Simulation summary

1. Al2InGa3Sb6 (C2): r2SCAN density of electronic states g(E) within roughly 0.4 eV on either side of the Fermi level 0.350 states/eV per atom
2. MnFeCo2P2 (Pmn21): PBE density of electronic states g(E) within roughly 0.4 eV on either side of the Fermi level 0.601 states/eV per atom, spin polarization P close to the Fermi level -40.47 %, highest spin magnetic moment among all atomic sites 2.502 Bohr magnetons
3. TiNbO4 (P-421m), neutral point defect Ti_Nb, 24-atom supercell: PBE (remark: doubtful) density of electronic states g(E) within roughly 0.4 eV on either side of the Fermi level 0.446 states/eV per atom, spin polarization P close to the Fermi level 33.90 %, net spin magnetisation per cell 2.083 Bohr magnetons, highest spin magnetic moment among all atomic sites 0.228 Bohr magnetons
4. WHfSe2Te2 (P-6m2), point defect As_Te, site fraction 1/8: rev-vdW-DF2 density of electronic states g(E) within roughly 0.4 eV on either side of the Fermi level 0.402 states/eV per atom
5. ordered Zr0.5Ti0.5Si (Pmn21): r2SCAN density of electronic states g(E) within roughly 0.4 eV on either side of the Fermi level 0.329 states/eV per atom
6. BaCuZnAs2 (I-4m2), point defect Sr_Ba, site fraction 1/5: r2SCAN density of electronic states g(E) within roughly 0.4 eV on either side of the Fermi level 0.393 states/eV per atom
7. ZrNbC2 (P4/mmm), point defect Pb_Zr, site fraction 1/8: LDA density of electronic states g(E) within roughly 0.4 eV on either side of the Fermi level 0.308 states/eV per atom
8. ZnAl6 (R-3m), neutral point defect V_Al (site 2 of 3), 28-atom supercell: PBE density of electronic states g(E) within roughly 0.4 eV on either side of the Fermi level 0.403 states/eV per atom
9. C14 Mg2Y, neutral point defect V_Y, 36-atom supercell: r2SCAN density of electronic states g(E) within roughly 0.4 eV on either side of the Fermi level 0.944 states/eV per atom
10. Fe7Co5Pt2 (Cmmm): PBE density of electronic states g(E) within roughly 0.4 eV on either side of the Fermi level 0.773 states/eV per atom, spin polarization P close to the Fermi level -54.41 %, highest spin magnetic moment among all atomic sites 2.900 Bohr magnetons
11. Hf3CN2 (P-3m1), Zr substituting for Hf (next to 6 N), under +0.8% of biaxial strain in the (0001) plane ({111} on the underlying cubic axes), 16.7% Zr: PBEsol density of electronic states g(E) within roughly 0.4 eV on either side of the Fermi level 0.270 states/eV per atom
12. MgAlB4 (Immm): LDA density of electronic states g(E) within roughly 0.4 eV on either side of the Fermi level 0.139 states/eV per atom